DFT results

According to DFT (r2SCAN), lanthanum on the aluminum site in zinc-blende aluminum phosphide (F-43m) (neutral charge state) has a distance of the lanthanum atom from its nominal lattice position of 0.00 Å.